According to harmonic transition-state theory on r2SCAN+rVV10//rev-vdW-DF2, CH3C(CH2)OH* -> CH3C(CH)OH* + H* on RhSi(011) with the MnP structure, Si-terminated, in the b < a < c setting (remark: the same calculation in rev-vdW-DF2 missed its lab check on barriers) has a log10 of the forward rate constant in s⁻¹ at 200 °C of 6.6, a log10 of the forward rate constant in s⁻¹ at 300 °C of 7.8, a log10 of the forward rate constant in s⁻¹ at 400 °C of 8.6, a lg(k_rev/s⁻¹) at 300 °C, site-normalised, unit coverages of 7.2 and a log10 of the fraction of gas-phase collisions with the surface that lead to reaction at 300 °C of 0.0.
At the ωB97M-V/C-PCM//B3LYP-D4 with no outer waters level, the aqueous half-reaction [MoCl(OH)3(H2O)2] + H⁺ + e⁻ ⇌ [MoCl(OH)2(H2O)3] (remark: the same calculation in ωB97M-V/SMD missed its lab check) shows a standard electrode potential relative to the standard hydrogen electrode (SHE) of -0.38 V.
At the DD-PBE0 level, O_i in a-In-Ga-Zn-O (In:Ga:Zn = 3:1:1) (at a site where it rests at charge 0 as a peroxide ion, with O bonded to Ga at 1.95 Å, Zn at 2.14 Å, In at 2.30 Å, and O bonded to Zn at 2.09 Å, In at 2.26 Å, In at 2.43 Å) (remark: a learned potential made the glass; not checked against measurements, and a related check on crystals missed; a single hole may be bound too weakly; one site in one model; includes a lasting rearrangement of the glass) shows a transition level ε(−1/0) measured down from the CBM of 0.75 eV, a transition level ε(−2/−1) measured down from the CBM of 1.53 eV, a transition level ε(−1/0) measured from the VBM of 2.26 eV and a transition level ε(−2/−1) measured from the VBM of 1.47 eV.
At the DD-r2SCAN level, a ruthenium atom occupying an aluminum lattice site (Ru_{Al}) in corundum (Al2O3) (most stable geometry for each charge state) (remark: the supercell may bias an open shell's anisotropy; not checked against measurements) shows a slope of the defect formation energy versus biaxial strain in the (001) plane (tensile positive) for charge state 0 of -177 meV/% and a formation energy change per unit tensile strain under [100] uniaxial stress, defect charge 0 of -63 meV/%.
At the harmonic transition-state theory on RPBE//rev-vdW-DF2 level, the step in which adsorbed CH3CCH3 and adsorbed O react to give adsorbed CH3CCH2 and adsorbed OH on W(110) shows a log10 of the forward rate constant in s⁻¹ at 200 °C, per site at unit coverages of 0.8, a log10 of the forward rate constant in s⁻¹ at 300 °C, per site at unit coverages of 2.9, a log10 of the forward rate constant in s⁻¹ at 400 °C, per site at unit coverages of 4.4 and a lg(k_rev/s⁻¹) at 300 °C, site-normalised, unit coverages of 4.1.
According to r2SCAN+rVV10, the etch step *NH + HCl(g) → Cl (on 1 Zr) + *NH-H (HCl splitting its H-Cl bond; once the site has reacted with 1 HCl) on bare ZrN(100) (1.36 nm² cell) has a r(N-H) at the TS, bond formed of 1.66 Å, a Cl-H separation at the saddle point (bond broken in the reaction) of 1.40 Å and a lower bound for the TS imaginary mode (magnitude) of 243 cm-1.
At the r2SCAN+rVV10 level, polar orthorhombic HfO2 (space group Pca2_1) with 3.12% of the cations replaced by La and 3.12% by Nb (zero stress, single Hf30LaNbO64 SQS, lowest-energy unconstrained switching path found, 32 f.u. reversed) shows a transition-state volume per cation of 33.21 Å³ and a calculated bandgap energy (at the transition state) of 3.53 eV.
According to DFT-PBEsol, La-substituted polar orthorhombic Hf0.5Zr0.5O2 with La on 6.25% of cation sites and 1.56% of the O sites vacant to compensate it (-1% biaxial strain relative to the polar phase's (001) plane, lowest-energy orientation for this phase, one Hf15Zr15La2O63 SQS cell) (remark: not checked against measurements) has a shortest cell edge in the pseudocubic setting of 5.010 Å, an intermediate pseudo-cubic cell parameter of 5.137 Å and a maximum pseudocubic lattice parameter of 5.219 Å.